Calculations on LuYCu2Te4 [P2/m] with r2SCAN+rVV10 yield a volume of 27.2 Å³/atom.